Q: What does DFT (r2SCAN) give for hexagonal Nb5Ge3B (space group P6_3/mcm) (partner: Ag(111), face: (1 0 0))?
A: The work of adhesion to Ag(111) by r2SCAN is 1.77 J/m², the wetting ratio with Ag(111) by r2SCAN is 0.98 and the energy of the interface with Ag(111) by r2SCAN is 1.13 J/m².